{"formula": "amorphous Ga-Zn-O with Ga:Zn = 1:1", "case": "O atom (bonded to 1 Ga and 2 Zn at 1.79 to 2.06 Å), defect-free quenched configuration #5", "xc": "HSE06 on r2SCAN geometries", "remark": "such values missed their lab check; a learned potential made the glass", "oxygen-17 quadrupolar coupling C_Q [MHz]": -4.87}
{"formula": "amorphous In-Ga-Zn oxide (In:Ga:Zn = 3:2:1)", "case": "O atom (bonded to 3 In; 3.19 Å from the defect) at interstitial H (charge -1; as H on metal; nearest metals Zn at 1.7 Å, In at 2.0 Å, Ga at 3.0 Å, In at 3.3 Å and Zn at 3.4 Å)", "xc": "DFT-r2SCAN", "remark": "such values missed their lab check; a learned potential made the glass; usually not the lowest form at this charge; includes a lasting rearrangement of the glass", "oxygen-17 quadrupolar coupling C_Q [MHz]": 5.76, "quadrupolar asymmetry parameter η_Q": 0.82}
{"formula": "amorphous In-Zn oxide (In:Zn = 1:5)", "case": "O atom (bonded to 4 Zn; 3.15 Å from the defect) at an O vacancy holding one H (charge +1; as H on metal; the missing O was bonded to 4 Zn; nearest metals Zn at 1.9 Å, Zn at 2.0 Å, Zn at 2.2 Å, Zn at 2.3 Å and Zn at 2.7 Å)", "xc": "LAK on r2SCAN geometries", "remark": "such values missed their lab check; a learned potential made the glass", "oxygen-17 quadrupolar coupling C_Q [MHz]": 2.98}
{"formula": "amorphous Ga-Zn-O with Ga:Zn = 5:1", "case": "O atom (bonded to 3 Ga; 3.64 Å from the defect) at an O vacancy holding two H (charge +2; as one H on metal and a hydroxyl; the missing O was bonded to 3 Ga; nearest metals Ga at 1.6 Å, Ga at 2.6 Å, Ga at 3.0 Å, Ga at 3.3 Å and Ga at 3.3 Å)", "xc": "HSE06 on r2SCAN geometries", "remark": "such values missed their lab check; a learned potential made the glass", "oxygen-17 quadrupolar coupling C_Q [MHz]": 5.88}
{"formula": "amorphous In-Ga-Zn-O (In:Ga:Zn = 3:1:1)", "case": "O atom (bonded to 2 In, 1 Ga and 1 Zn at 1.90 to 2.30 Å), defect-free quenched configuration #5", "xc": "HSE06 on r2SCAN geometries", "remark": "such values missed their lab check; a learned potential made the glass; the sign means little, as η is near 1", "oxygen-17 quadrupolar coupling C_Q [MHz]": -2.35}
{"formula": "amorphous Ga-Zn-O with Ga:Zn = 1:2", "case": "O atom (bonded to 1 Ga and 3 Zn; 3.09 Å from the defect) at interstitial H (charge -1; as H on metal; nearest metals Zn at 1.6 Å, Zn at 1.6 Å, Ga at 3.0 Å, Zn at 3.5 Å and Zn at 3.6 Å)", "xc": "HSE06 on r2SCAN geometries", "remark": "such values missed their lab check; a learned potential made the glass; usually not the lowest form at this charge; includes a lasting rearrangement of the glass", "oxygen-17 quadrupolar coupling C_Q [MHz]": -2.72}
{"formula": "amorphous In-Ga oxide (In:Ga = 2:1)", "case": "O atom (bonded to 2 In and 1 Ga; 3.42 Å from the defect) at an O vacancy (charge 0; the missing O was bonded to 2 In and 2 Ga; nearest metals In at 1.8 Å, Ga at 1.8 Å, In at 2.1 Å, Ga at 2.3 Å and Ga at 3.7 Å)", "xc": "DFT-r2SCAN", "remark": "such values missed their lab check; a learned potential made the glass", "oxygen-17 quadrupolar coupling C_Q [MHz]": 5.60, "quadrupolar asymmetry parameter η_Q": 0.13}
{"formula": "amorphous In-Ga-O with In:Ga = 1:5", "case": "O atom (bonded to 1 In and 2 Ga; 2.26 Å from the defect) at an O vacancy (charge 0; the missing O was bonded to 3 Ga; nearest metals Ga at 1.4 Å, Ga at 1.8 Å, Ga at 2.2 Å, Ga at 3.4 Å and Ga at 3.4 Å)", "xc": "HSE06 on r2SCAN geometries", "remark": "such values missed their lab check; a learned potential made the glass", "oxygen-17 quadrupolar coupling C_Q [MHz]": 6.01}
{"formula": "amorphous In-Ga-Zn-O (In:Ga:Zn = 1:2:1)", "case": "O atom (bonded to 1 In, 1 Ga and 2 Zn; 3.25 Å from the defect) at an O vacancy holding one H (charge -1; as H on metal; the missing O was bonded to 1 In, 1 Ga and 1 Zn; nearest metals Zn at 1.7 Å, Ga at 1.9 Å, In at 2.6 Å, Ga at 3.0 Å and Ga at 3.4 Å)", "xc": "DFT-r2SCAN", "remark": "such values missed their lab check; a learned potential made the glass; it may ionize in a larger cell; metals trap two of the electrons, and in HSE06 such forms are almost never as stable as charge +1", "oxygen-17 quadrupolar coupling C_Q [MHz]": 3.10, "quadrupolar asymmetry parameter η_Q": 0.29}
{"formula": "amorphous In-Ga-Zn-O (In:Ga:Zn = 2:3:1)", "case": "O atom (bonded to 2 In and 1 Ga; 3.38 Å from the defect) at an O vacancy (charge +2; the missing O was bonded to 1 In, 1 Ga and 1 Zn; nearest metals Zn at 2.3 Å, In at 2.4 Å, Ga at 2.6 Å, In at 3.0 Å and In at 3.2 Å)", "xc": "DFT-r2SCAN", "remark": "such values missed their lab check; a learned potential made the glass; includes a lasting rearrangement of the glass", "oxygen-17 quadrupolar coupling C_Q [MHz]": 2.89, "quadrupolar asymmetry parameter η_Q": 0.66}
{"formula": "amorphous In-Ga-O with In:Ga = 3:1", "case": "O atom (bonded to 4 In at 2.07 to 2.32 Å), defect-free quenched configuration #6", "xc": "DFT-r2SCAN", "remark": "such values missed their lab check; a learned potential made the glass; the sign means little, as η is near 1", "oxygen-17 quadrupolar coupling C_Q [MHz]": 1.96, "quadrupolar asymmetry parameter η_Q": 0.93}
{"formula": "amorphous In-Ga-Zn-O (In:Ga:Zn = 1:4:1)", "case": "O atom (bonded to 2 Ga and 1 Zn; 3.44 Å from the defect) at interstitial H (charge -1; as a hydroxyl; nearest metals Ga at 2.4 Å, Zn at 2.4 Å, Ga at 2.5 Å, Ga at 2.5 Å and In at 2.8 Å)", "xc": "DFT-r2SCAN", "remark": "such values missed their lab check; a learned potential made the glass; metals trap two of the electrons, and in HSE06 such forms are almost never as stable as charge +1", "oxygen-17 quadrupolar coupling C_Q [MHz]": 5.23, "quadrupolar asymmetry parameter η_Q": 0.78}